Simulation summary

* PtSe2, sheet, on the lattice of PtS2: PET-MAD-S 1.6+D3(BJ) (machine-learned potential) (remark: without LO-TO splitting) ω_max(Γ) 229 cm^-1